DFT results

crystal; system; functional; remark; DOS at EF [states/eV per atom]
MgTiAgTl; (110) slab, ≈10-Å-thick layer; DFT (PBE); doubtful; 0.779